Calculated properties

Compound	Symmetry	Case	Theory	Result
orthorhombic Ga2CaS4	Cccm	-	r2SCAN	vibrational free energy F_vib at T = 50 K 40 meV per atom; vibrational free energy F_vib at T = 100 K 37 meV per atom; vibrational free energy F_vib at T = 200 K 21 meV per atom; vibrational free energy F_vib at T = 298 K -4 meV per atom; vibrational free energy F_vib at T = 600 K -124 meV per atom; vibrational free energy F_vib at T = 1000 K -341 meV per atom
paraelectric Ta2Bi2SrO9	I4/mmm	conduction-band electrons	r²SCAN + spin-orbit coupling	Seebeck coefficient α for a doping density of 1e+18/cm³ at 300 K -523 μV/K; Seebeck coefficient α for a doping density of 1e+19/cm³ at 300 K -328 μV/K; Seebeck coefficient α for a doping density of 1e+20/cm³ at 300 K -156 μV/K; Seebeck coefficient α for a doping density of 1e+21/cm³ at 300 K -29 μV/K
NaCrSi2O6	C2/c	-	r²SCAN+U	magnetic moment 0.30 Bohr magnetons per atom
SrLaCuTe3	Cmcm	-	r²SCAN and r²SCAN+rVV10	electronic part of the relative permittivity (εel) 7.90; ionic contribution to the dielectric constant 7.41; index of refraction (n) 2.81; linear birefringence 0.166; sub-gap reflectivity R 0.226; clamped-ion polarisability 31.5 Å³ per formula unit
rhombohedral GaZn2SbO6	R3	-	r2SCAN	spontaneous polarisation 54.2 μC cm⁻²; upper-bound estimate of the polarization reversal barrier Eb 15.9 meV per atom; polar double-well depth (upper bound) 14.7 meV per atom; upper bound on the theoretical polarization switching field 13.0 MV/cm; E_nonpolar − E_polar 14.7 meV per atom
α-HgI2	-	conduction-band electrons	HSE06 + spin-orbit coupling	Seebeck coefficient α for a doping density of 1e+18/cm³ at 300 K -298 μV/K; Seebeck coefficient α for a doping density of 1e+19/cm³ at 300 K -125 μV/K; Seebeck coefficient α for a doping density of 1e+20/cm³ at 300 K -34 μV/K
monoclinic TaMnSr2O6	P21/c	evaluated at temperature T = 300 K	r²SCAN+U	κph 3.4 W/mK; monoisotopic lattice thermal conductivity 3.4 W/mK; lattice thermal conductivity at a crystallite size of 100 nm 2.9 W/mK; lattice contribution to the thermal diffusivity 1.3 mm²/s; volumetric specific heat at constant volume 2.66 MJ/(m³ K); heat-capacity-weighted anharmonic linewidth (% of frequency) 2.8
n = 3 Ruddlesden-Popper Ti3Ca4O10	-	-	r2SCAN	r.m.s. amplitude of vibration of calcium parallel to the a axis at 298 K 0.087 Å; u_rms(Ca) along b at 298 K 0.091 Å; u_rms,∥c(Ca, 298 K) 0.077 Å; r.m.s. amplitude of vibration of titanium parallel to the a axis at 298 K 0.068 Å; u_rms(Ti) along b at 298 K 0.067 Å; u_rms,∥c(Ti, 298 K) 0.069 Å